{"compound": "beta-Sn₃N₄", "system": "initial space group P63/m", "method": "RPBE", "remark": "doubtful: it includes the strain energy of another functional's geometry", "formation energy from the elements [eV atom⁻¹]": 0.48}